Simulation summary

Calculations on Na₂SnCl₄F₂ (No. 12) with r2SCAN meta-GGA yield a mean nearest-neighbour distance of F of 2.017 Å and a mean nearest-neighbour distance of Cl of 2.426 Å.